Computed values

1. CHCCH/Rh(111) adsorption system: r²SCAN+rVV10//rev-vdW-DF2 (remark: the same calculation in rev-vdW-DF2 missed its lab check; the slab's lower magnetic state isn't used) formation energy (against CH4(g) and H2(g)) 3.31 eV